Simulation summary

BaLaCuS2Se (Cmcm) / vdW-DF2 / CBM effective mass 0.89 m_0
TiSi6C7 (R3m) / DFT (r2SCAN) / CBM effective mass 1.00 m_0
MgSrNF (R3m) / EV93 / CBM effective mass 0.42 m_0
MgK2ZnH2F4 (I4/mmm) / DFT (r2SCAN) / CBM effective mass 0.69 m_0
Cs2Na2OIBr (I4mm) / r2SCAN+D3(BJ)-ATM / CBM effective mass 0.34 m_0
AuInTe2 (I-42m) / DFT (r2SCAN) / CBM effective mass 0.27 m_0
InGaAlP2As (Cm) / DFT (r2SCAN) / CBM effective mass 0.14 m_0
LuSnSbTe4 (R3m) / rVV10 / CBM effective mass 0.19 m_0